Computed values

HSE06+D3(BJ) predicts that monoclinic CuAlSe2 (space group Pm, no. 6) (at 0.5 GPa) has a computed lowest direct band-gap energy E_dir of 2.045 eV. In experiments on CuAlSe2 (I-42d) at ambient pressure, the band gap is 2.67 eV (direct).

mBJ predicts that In2Ga2AlN5 (space group R3m) has a computed lowest direct band-gap energy E_dir of 1.501 eV.